First-principles data

formula; space group; method; result
RhTaZr2; P4/mmm; r2SCAN; "electrons per atom (filled shells, Zr 4d) 3.0; band centre from the Fermi level (filled shells, Zr 4d) -2.04 eV; electrons per atom (filled shells, Ta 5d) 3.9; band centre from the Fermi level (filled shells, Ta 5d) -1.50 eV; electrons per atom (filled shells, Rh 4d) 8.3; band centre from the Fermi level (filled shells, Rh 4d) -2.92 eV"
CsMgScTe3; Cmcm; r²SCAN+rVV10; "electrons per atom (filled shells, Te 5p) 5.0; band centre from the valence band top (filled shells, Te 5p) -1.85 eV"